DFT results

| crystal | case | theory | mean distance from S to 3 Si neighbours (for the defect's S) [Å] |
|---|---|---|---|
| 4H-silicon carbide | nearest-neighbor S$_{\mathrm{C}}$–Vac$_{\mathrm{C}}$ pair, polytype 4H, total charge Q = +1, local symmetry Cs | HSE06 at r2SCAN's lattice | 2.157 |